Calculated properties

| crystal | symmetry | method | highest polar LO phonon frequency [1/cm] |
|---|---|---|---|
| rhombohedral Sc3MoO6 (scandium molybdenum oxide) | R-3 | r²SCAN+U and HSE06 | 724 |